First-principles data

Formula, Symmetry, Method, Magnetic moment [μ_B/atom]
Ti5ScN3, Pmn21, r²SCAN, 0.00
Zr8B5AsN4, P63/mmc, PBEsol, 0.00
LuHO, Pnma, r²SCAN, 0.00
Nb4N5, P-3m1, r²SCAN, 0.00